r2SCAN meta-GGA gives a (001)-oriented slab of Y2C (diyttrium carbide) (film thickness ~8 Å) an electron work function of 2.77 eV. DFT (PBEsol) gives the (0 0 1) surface plane of orthorhombic VB (vanadium monoboride) (Pnma) (film thickness 8.5 Å) an electron work function of 4.38 eV.